DFT results

When Tl2AgPSe4 (I-4) is calculated with r2SCAN+rVV10, the ab-plane hole mass is 0.40 m0 and the hole effective mass along [001] is 2.7 m0.
When PaBr11 (No. 2) is calculated with r2SCAN+SOC, the r²SCAN energy gap with spin-orbit interaction is 1.86 eV.